First-principles data

SevenNet-l3i5 (machine-learned potential) predicts that VGaF6 [R-3] (biaxial ε_∥ = +2.25%, (0001) plane) has a lowest optical phonon at the zone centre (negative if imaginary) of 23.08 cm⁻¹.
PBEsol gives RbLiSnCl6 [P312] (biaxial ε_∥ = +0.8%, (0001) plane) a lowest optical phonon at the zone centre (negative if imaginary) of 43.53 cm⁻¹.
r2SCAN gives Rb2AgInCl6 [Fm-3m] (fixed Rb2AgGaCl6 cell) a lowest optical phonon at the zone centre (negative if imaginary) of -53.22 cm⁻¹, a mean electronic relative permittivity of 3.417, a long-wavelength refractive index (mean over directions) of 1.849 and a birefringence (extraordinary less ordinary index) of 0.000.
HSE06 gives NbAu4 [I4/m] (-1.6% uniaxial strain along [001]) a lowest optical phonon at the zone centre (negative if imaginary) of 81.69 cm⁻¹.
r2SCAN predicts that In5SnSb3Te [P1] (-3.6% [010] uniaxial strain) has a lowest optical phonon at the zone centre (negative if imaginary) of 46.00 cm⁻¹.
PBEsol gives Cd5NiO6 [C2/m] a lowest optical phonon at the zone centre (negative if imaginary) of 84.91 cm⁻¹.
HSE06 gives BaSrCrTaO6 [F-43m] (under 4 GPa pressure) (remark: not the ground state) a lowest optical phonon at the zone centre (negative if imaginary) of 82.80 cm⁻¹.
MACE-MPA-0 (machine-learned potential) gives GaAl3P3Sb [Amm2] a lowest optical phonon at the zone centre (negative if imaginary) of 63.88 cm⁻¹.
PBEsol gives CdHg4Zn3Te8 [P3m1] a lowest optical phonon at the zone centre (negative if imaginary) of 13.56 cm⁻¹, a mean lattice thermal conductivity at 300 K of 1.209 W/(m K), a lattice thermal conductivity across the c axis at 300 K of 1.348 W/(m K), a lattice thermal conductivity along the c axis at 300 K of 0.931 W/(m K) and a mean lattice thermal conductivity at 300 K with a single isotope of each element of 1.224 W/(m K).
PBEsol gives Pb2HgSTe2 [Imm2] a lowest optical phonon at the zone centre (negative if imaginary) of -26.30 cm⁻¹.
PBEsol predicts that Be2Ge2P3Bi [C2] has a lowest optical phonon at the zone centre (negative if imaginary) of 86.27 cm⁻¹.
r2SCAN predicts that BaCdIn3 [I-4m2] has a lowest optical phonon at the zone centre (negative if imaginary) of 32.90 cm⁻¹.
rVV10 predicts that Ge2P2Te5 [P-3m1] (fixed Ge2As2Te5 cell) has a lowest optical phonon at the zone centre (negative if imaginary) of -123.7 cm⁻¹.
MEAM (force field) predicts that δ-Pd2Al3 (under 1.5 GPa pressure) has a lowest optical phonon at the zone centre (negative if imaginary) of 93.11 cm⁻¹.
r2SCAN predicts that 2H-BaNiO3 (biaxial ε_∥ = +0.75%, (10-10) plane) has a lowest optical phonon at the zone centre (negative if imaginary) of 17.30 cm⁻¹, a mean electronic relative permittivity of 5.553 and a long-wavelength refractive index (mean over directions) of 2.356.
HSEsol gives In2Al2AsSb3 [P-4m2] a lowest optical phonon at the zone centre (negative if imaginary) of 48.42 cm⁻¹.